* Sr2CaTeO6(11-3) in P2_1/c, #14: DFT-r2SCAN (remark: perhaps lowered by a distortion) E_surf 1.4 J m-2
* Hg4In5Se(111) in R-3m, #166: r2SCAN+rVV10 vacuum work function 4.1 eV
* Ag3TeS in P-3, #147: r2SCAN+rVV10 shear modulus of elasticity 20 GPa, elastic modulus (E) 53 GPa
* Sc2Te in P4/nmm: r2SCAN+rVV10 (remark: the magnetic order is undecided) maximum local moment m_max 0.46 μB, saturation magnetization 0.00 T, absolute spin polarisation at the Fermi level 0.00 %, E(lowest non-FM order) − E(FM) -2 meV per magnetic atom
* PbTe3 in P2_1/m, #11: optB86b-vdW ρ 6.97 g/cm3, decomposition energy (negative if stable) 107 meV/atom
* chalcopyrite MgSnAs2: an optimally tuned hybrid (PBE-based) optimally tuned short-range exact-exchange fraction 27.0 %, spatial spread of the Wannier orbital on which the hybrid functional is tuned 3.14 Å²
* LaSbO4 in P21/c: DD-RSH-CAM with spin-orbit coupling calculated E_gap 6.5 eV
* ordered Cd0.5Zn0.5Sb in P2_12_12_1, #19: r2SCAN+rVV10 formation energy per atom 0.0 eV per atom
* Mg32Pt16AlSn15 in Fmm2, #42: DFT-r2SCAN magnetization M 0.0 μ_B/atom
* stannite-type copper zinc germanium sulfide: r2SCAN+rVV10 shear modulus of elasticity 37 GPa, elastic modulus (E) 96 GPa
* BiGa7Ti8F48 in P-1, #2: r2SCAN+U ρ 4.03 g/cm3, decomposition energy (negative if stable) 15 meV/atom
* Sc4Sn2N(001) in I4/mmm, #139: RPBE E_ads(C) from RPBE 2.65 eV